(0 1 1)-oriented OsPd8Au3Sn12 surface (P2/m) | r2SCAN meta-GGA | surface energy 0.90 J/m2
Cd3Sn (Pm-3m), (331) surface | r2SCAN meta-GGA | surface energy 0.39 J/m2
Na12Nb4O15(O2) (P1), (1 0 0) surface plane | r2SCAN meta-GGA | surface energy 0.71 J/m2
(1 3 1)-oriented Pt5Ga3 surface (Cmmm) | r2SCAN meta-GGA | surface energy 1.39 J/m2
(1 0 0)-oriented Cs4Na2Gd2H3F9 surface (Pm-3m) | r2SCAN meta-GGA | surface energy 0.34 J/m2
(1 2 0)-oriented Ag15Cd4O20 surface (P4/m) | r2SCAN meta-GGA (remark: perhaps lowered by a distortion) | surface energy 0.50 J/m2
(01-12)-oriented neodymium sesquioxide surface (R-3c) | r2SCAN meta-GGA | surface energy 1.00 J/m2
(3 3 1)-oriented Nowotny–Juza LiMgAs surface | r2SCAN+rVV10 | surface energy 0.84 J/m2
KScTe2 (R-3m), (10-17) surface | r2SCAN+rVV10 | surface energy 0.44 J/m2
(10-11)-oriented V3Re3OsGe surface (R-3m) | r2SCAN meta-GGA | surface energy 2.86 J/m2
(0 0 1)-oriented Co2ZnGa4Ge surface (Cmm2), no spin | r2SCAN+rVV10 | surface energy 1.33 J/m2
(20-23)-oriented hcp xenon surface (P63/mmc) | r2SCAN+rVV10 | surface energy 0.07 J/m2
(2 1 0)-oriented magnesium orthophosphate surface (P21/c) | r2SCAN meta-GGA | surface energy 0.78 J/m2
(01-12)-oriented Ti6TaRu7 surface (R-3) | r2SCAN meta-GGA | surface energy 2.98 J/m2
(10-10)-oriented Hf2Bi surface (P63/mmc) | DFT (PBEsol) | surface energy 1.24 J/m2
(10-17)-oriented Cd4Ta3SbO14 surface (R-3m) | r2SCAN meta-GGA | surface energy 1.48 J/m2
(1 3 -1)-oriented Pr3RhTe4 surface (Cc) | r2SCAN+rVV10 | surface energy 0.83 J/m2
Ruddlesden-Popper Ba2PbO4 (I4/mmm), (101) surface | r2SCAN meta-GGA | surface energy 0.84 J/m2
(0 1 -1)-oriented Nb3Te2Br4 surface (P-1) | r2SCAN+D4 | surface energy 0.21 J/m2
(1 3 1)-oriented Zr3FeN surface (Cmcm) | r2SCAN meta-GGA | surface energy 1.96 J/m2
(1 0 1)-oriented beta-molybdenum digermanide surface (I4/mmm) | r2SCAN+rVV10 | surface energy 1.94 J/m2
Pd3B2 (Pbcn), (100) surface | r2SCAN meta-GGA | surface energy 1.17 J/m2
Hf2Sb (I4/mmm), (118) surface | r2SCAN meta-GGA | surface energy 1.42 J/m2
(1 1 0)-oriented Li4Cu2SbAsS8 surface (Cm) | r2SCAN meta-GGA | surface energy 0.26 J/m2